Calculated properties

r2SCAN+rVV10//rev-vdW-DF2 predicts that the reaction Al(N(CH3)2)Cl* → Al(N(CH3)2)* + Cl* on Al/Cu-terminated η2-CuAl(001) (axes b < c < a) (remark: this method puts whole depositions too far uphill) has a Δ_rE for separately adsorbed species of 0.26 eV.